Simulation summary

gaseous Ti(NHtBu)(OMe)3⁺, doublet, cation of: (tert-butylamido)trimethoxotitanium
functional: ωB97X-D3(BJ)
titanium–nitrogen distance: 2.106 Å
centre-to-ligand Ti–O distance: 1.750 Å
smallest ∠(N–Ti–O): 103 degrees
maximum N–Ti–O valence angle: 107 degrees
minimum O-Ti-O angle: 113 degrees
largest ∠O–Ti–O: 114 degrees